Computed values

At the CCSD(T)//ωB97X-D3(BJ) level, the gas-phase dissociative ionization e⁻ + RuH2Cl → RuH2 + Cl⁺ + 2 e⁻ (remark: not checked against measurements; a species has a lower, rearranged form) shows an Eth (thermochemical, 0 K) of 16.30 eV.
At the r²SCAN+rVV10 level, the reaction O-H* + Hf(NMe2)4 → O-Hf(NMe2)3* + HNMe2 (Hf(NMe2)4 = tetrakis(dimethylamido)hafnium) on amorphous HfO2 surface with an OH density of 6.7 nm⁻² (supercell area of 1.19 nm²) (remark: this method missed its lab check on barriers; a lower path may exist; includes a rearrangement of the surface; one patch of a glass that a learned potential made) shows a surface reaction barrier starting from the adsorbed state of 0.02 eV.